Simulation summary

When an O atom (bonded to 1 In, 2 Ga and 1 Zn; 3.41 Å from the defect) at an O vacancy (charge +2; the missing O was bonded to 1 In, 1 Ga and 2 Zn; nearest metals Zn at 1.9 Å, Ga at 2.1 Å, Zn at 2.5 Å, In at 3.0 Å and Ga at 3.1 Å) in InGaZnO4 with an amorphous structure is calculated with LAK on r²SCAN geometries (remark: such values missed their lab check; a learned potential made the glass), the ¹⁷O NMR quadrupolar coupling parameter C_Q is 1.90 MHz.